Simulation summary

crystal, space group, case, functional, result
tetragonal Cs2NaNbOF5, I4mm, -1% uniaxial deformation along [110], TM, density of states within about 0.2 eV of the Fermi level 0.544 states/eV per atom
rhombohedral Ti2Te3, R-3, "(10-10) plane strained biaxially by +3%, remaining dimensions unchanged", DFT-HSE06, "density of states within about 0.2 eV of the Fermi level 0.501 states/eV per atom; energy relative to the unstrained cell 17.35 meV/atom; mean in-plane stress, positive in tension 3.472 GPa"